First-principles data

| Compound | Symmetry | Method | Magnetic moment per atom [μ_B/atom] |
|---|---|---|---|
| intermetallic Mg₂RuZn | Fm3̄m, No. 225 | r²SCAN | 0.00 |
| Na₂Pt(BO₃)₂ | R3̄, No. 148 | r²SCAN | 0.00 |